## gas-phase reaction SiCl3OCH(CH2N(CH3)2)(CH3) → CH3N(CH2)CH3 + SiCl3OCHCH3
rev-vdW-DF2//PBE0-D3(BJ) results
remark: not checked against measurements
reaction enthalpy at 298 K: 315.5 kJ/mol

## gaseous CoOF2, name: difluorooxocobalt
ωB97M-V without VV10//ωB97X-D3(BJ) results
remark: not checked against measurements
mean static electronic polarizability: 4.86 Å³